Cs2MgH4 (I4/mmm), +0.8% uniaxial strain along [100]
functional: AM05
softest optical mode frequency at q = 0 (negative if unstable): 60.09 1/cm

Ga₆N₂P₃As (P3m1), under biaxial strain of +3% in the (0001) plane, other dimensions fixed
functional: DFT-PBEsol
softest optical mode frequency at q = 0 (negative if unstable): 44.57 1/cm